DFT results

Ba1 Cu1 S3 Tb1 [Cmcm, #63] | r2SCAN+rVV10 | bulk modulus K 62 GPa
Nb1 Sn2 [Fddd, #70] | PBE | bulk modulus K 97 GPa